DFT results

Calculations on the initial uptake of (benzene)(1,3-cyclohexadiene)ruthenium with no inhibitor on bare TiN(100) versus amorphous SiO2 with 4.1 OH per nm² (10 Pa precursor partial pressure) with transition-state theory on rev-vdW-DF2//r2SCAN+rVV10 (no better than guessing on published processes) (remark: this method missed its lab check on sticking probabilities; first steps on ideal surfaces, not a film's selectivity; one patch of a glass that a learned potential made; the limits are for a further step that takes 1 s or no time; the slab has a lower form; this approach missed its lab check on selectivity; uptake on SiO2 may be too low; uptake on TiN(100) may be too high) yield a lower bound of log10 of the TiN(100)-to-SiO2 uptake-rate ratio at 150 °C of 2.7, a lower bound of log10 of the TiN(100)-to-SiO2 uptake-rate ratio at 250 °C of 3.2, a lower bound of log10 of the TiN(100)-to-SiO2 uptake-rate ratio at 350 °C of 3.3, an upper-bound log10 uptake-rate ratio TiN(100)/SiO2 at 150 °C of 6.0, an upper-bound log10 uptake-rate ratio TiN(100)/SiO2 at 250 °C of 8.5 and an upper-bound log10 uptake-rate ratio TiN(100)/SiO2 at 350 °C of 10.0.